Simulation summary

* SiC (space group #186), 4H polytype, in compression along [0001], other stresses relaxed: PBEsol (remark: the structure may change to another form before the highest stress; past the first instability in r2SCAN) σ_true (compression positive) at compressive strain ε = 23% 85.6 GPa, σ_true (compression positive) at compressive strain ε = 23.5% 85.7 GPa, σ_true (compression positive) at compressive strain ε = 24% 85.4 GPa, σ_true (compression positive) at compressive strain ε = 26% 87.2 GPa, σ_true (compression positive) at compressive strain ε = 28% 89.1 GPa, σ_true (compression positive) at compressive strain ε = 30% 91.4 GPa